DFT results

Compound, Space group, Case, Method, Result
tetragonal Ta₂Nb(100) slab, No. 139, 11.5 Å film, TASK, "near-Fermi-level density of states (DOS, window half-width ≈ 0.2 eV) 0.949 states/eV per atom"
orthorhombic PuSi, No. 62, -, GGA-PBEsol, "near-Fermi-level density of states (DOS, window half-width ≈ 0.2 eV) 3.241 states/eV per atom; spin polarization around the Fermi energy 85.36 %; largest local spin magnetic moment μ_spin 4.932 Bohr magnetons"
MnCo4Ni4, I4/mmm, "(100) surface, 3.7 Å film", GGA-PBEsol, "near-Fermi-level density of states (DOS, window half-width ≈ 0.2 eV) 1.262 states/eV per atom; spin polarization around the Fermi energy -55.48 %; largest local spin magnetic moment μ_spin 3.003 Bohr magnetons"
monoclinic Mg₂PdAu₈(001) slab, No. 12, 6.2 Å film, HSE06 hybrid DFT, "near-Fermi-level density of states (DOS, window half-width ≈ 0.2 eV) 0.296 states/eV per atom"